Calculated properties

Compound; Case; Method; Remark; Shortest S–F bond length [Å]; max. S-F bond distance [Å]; Adsorbate–surface S–O bond length [Å]; Height z (z = 0 at the top heavy atom of the adsorbate-free surface) [Å]
pristine (1̄11) facet of m-HfO₂; "S atom (in F3S; bonded to 3 F, and to O of the surface) of reacted SF4 (split into F3S (on Hf and O) and F (on Hf)), coverage 0.76 per nm²"; r2SCAN+rVV10; other products may be lower; 1.56; 1.86; 1.53; 1.2